Calculated properties

We ran r2SCAN on r2SCAN+rVV10 geometries on a surface Hf atom (bonded to 4 F and 4 O; 2.2 Å below the adsorbate-free surface's top heavy atom; one of 2 alike) beside intact adsorbed TiCl4 on fluorinated (1̄11) surface of monoclinic HfO₂ with 18.3 F atoms per nm² (adsorbate coverage of 0.76 per nm²) (remark: the surface is metastable, as it has a lower form; partly dissociated, with a bond stretched by over 18%; a bond of the surface opens) and found that its Bader atomic charge q(Hf) in the electronic ground state is 2.74 e, its Q_Bader of Hf (final state, incl. core-hole charge) is 2.93 e and its peak-to-peak variation of the initial-state hafnium 4f7/2 shift among like atoms is 0.18 eV.